DFT results

crystal & symmetry & functional & volume per atom [Å³/atom] \\
\hline
yttrium scandium aluminum nitride (YSc2AlN4) & I-4m2, tetragonal & PET-OMat-S+D3(BJ) (machine-learned potential) & 12 \\